PdSnSe4, neutral Se antisite on the Sn site (SeSn) in a sheet, supercell size: 36 atoms, reference: pure elements by HSE → formation energy 2.13 eV
LaScZn4 in F-43m, neutral Zn antisite on the Sc site (ZnSc), supercell size: 24 atoms, reference: pure elements by LDA (remark: doubtful: it includes the strain energy of another functional's geometry) → formation energy 0.80 eV
Na2MnSiO4 in Pc, neutral Na monovacancy (VNa) (site 2 of 2), supercell size: 32 atoms, reference: pure elements by HSE (remark: doubtful: it includes the strain energy of another functional's geometry) → formation energy 3.72 eV
Zr4Nb2C3N3 in C2/m, neutral Nb monovacancy (VNb), supercell size: 36 atoms, reference: pure elements by MACE-MPA-0 (machine-learned potential) → formation energy 3.95 eV
BaIr2B2 in I4/mmm, neutral C interstitial (C(i)), supercell size: 25 atoms, reference: pure elements by r2SCAN+rVV10 (remark: doubtful: it includes the strain energy of another functional's geometry) → formation energy 0.35 eV
GaAlNAs in P2221, neutral Al monovacancy (VAl), supercell size: 32 atoms, reference: pure elements by r²SCAN → formation energy 2.63 eV
Pd6Ag5Sn in P2/m, neutral Sn antisite on the Ag site (SnAg) (next to 2 Ag, 8 Pd and 2 Sn), supercell size: 24 atoms, reference: pure elements by GAM (remark: doubtful: it includes the strain energy of another functional's geometry) → formation energy -1.29 eV
Zr3Fe2Rh in P4/mmm, neutral Rh monovacancy (VRh), supercell size: 24 atoms, reference: pure elements by r2SCAN+rVV10 → formation energy 2.52 eV